First-principles data

When the (10-10) surface of ScZnIn (P-62m) (6.6 Å film) is calculated with GGA-PBEsol, the density of states within about 0.2 eV of the Fermi energy is 0.965 states/eV per atom.